AgIn8(101) slab (I4/mmm, #139), 8.2 Å thick film; HSE03 (remark: doubtful: it includes the strain energy of another functional's geometry); specific surface energy: 0.37 J m-2
ZrTa4C3 (P63/mmc, #194), Ge replacing C (site 1 of 2), doped with 16.7% germanium; SOGGA11; DOS near EF (about ±0.4 eV): 0.617 states/eV per atom
MnS2O6F2 (P-3, #147), neutral S vacancy, 33-atom supercell, elemental reference states; rVV10 (remark: doubtful); ΔEf: 7.15 eV
zinc-blende GaN (F-43m), Co substituting for Ga, 1 in 16; DFT-r2SCAN; total spin magnetic moment of the cell: 4 μB; maximum spin magnetic moment on a single atom: 2.731 μB